{"compound": "amorphous InGaZnO₄ with a low mass density of 5.24 g cm⁻³", "system": "O atom (bonded to 2 Ga and 2 Zn; 2.86 Å from the defect) at an O vacancy holding two H (charge +2; as one H on metal and a hydroxyl; the missing O was bonded to 2 Ga and 1 Zn; nearest metals Ga at 1.8 Å, Zn at 2.0 Å, Ga at 2.7 Å, Zn at 3.1 Å and Zn at 3.6 Å)", "method": "LAK on r²SCAN geometries", "remark": "such values missed their lab check; a learned potential made the glass", "¹⁷O quadrupole coupling C_Q (eQV_zz/h) [MHz]": 1.70}
{"compound": "amorphous InGaZnO_x (In/Ga/Zn molar ratio 1/1/4)", "system": "O atom (bonded to 1 In and 3 Zn at 1.95 to 2.27 Å), melt-quench model no. 1, without defects", "method": "r²SCAN with semicore states", "remark": "such values missed their lab check; a learned potential made the glass", "¹⁷O quadrupole coupling C_Q (eQV_zz/h) [MHz]": -1.94}